{"compound": "Ta6MoW4Co", "space_group": "Imm2", "method": "PBEsol", "electronic density of states near the Fermi level (within about 0.4 eV) [states/eV per atom]": 0.645, "shear modulus (VRH average) [GPa]": 105.4, "Hill Young's modulus EH [GPa]": 277.9, "Γ-point frequency of the computational cell's topmost phonon branch [cm-1]": 232.7, "mixing energy relative to Ta6Mo5Co and Ta6W5Co in the Immm structure [meV atom⁻¹]": 2.730, "ν_VRH": 0.318}
{"compound": "chromium gallium selenide (CrGaSe3)", "space_group": "No. 36", "method": "r2SCAN+rVV10", "E_form [eV/atom]": -0.77}
{"compound": "Mg4Co", "space_group": "I4/m", "method": "r2SCAN", "electronic density of states near the Fermi level (within about 0.4 eV) [states/eV per atom]": 0.423}
{"compound": "ordered Ta0.6Nb0.4C", "space_group": "No. 71", "method": "r2SCAN", "cell volume per atom [Å3/atom]": 11.2}
{"compound": "La-Cu-Al compound La2Cu3Al", "space_group": "No. 194", "method": "PET-OMat-S (machine-learned potential)", "remark": "without LO-TO splitting", "top zone-centre optical mode [cm-1]": 271}
{"compound": "In3Ga2AlN6", "space_group": "P2", "system": "O substituting for N (next to 2 Ga and 2 In), 1 in 12", "method": "BEEF-vdW", "remark": "doubtful: it includes the strain energy of another functional's geometry", "energy of substitution [eV]": -2.03}
{"compound": "Mn-Co-Ga compound Mn3Co4Ga", "space_group": "No. 139", "system": "(100) slab, 6.0 Å film", "method": "r2SCAN", "total magnetic moment per atom [μ_B/atom]": 2.09}
{"compound": "Hf-Co-Pd compound Hf5Co4Pd", "space_group": "No. 123", "system": "(110) slab, 8.8 Å film", "method": "r2SCAN", "surface formation energy [J m-2]": 2.01}